Computed values

A Be dopant on an In site in bixbyite diindium trioxide (charge +1, spin 1, on the In site with 6 O at a mean 2.19 Å, about C1 symmetry, nucleus: In with 6 O at 2.14 to 2.32 Å, 2.14 Å from the atom with the most spin) was studied in DD-PBE0 on HSE06 geometries (remark: a lower, rearranged state exists; the sign means little, as η is near 1), where its indium-115 quadrupole coupling constant eQV_zz/h equals 55.5 MHz.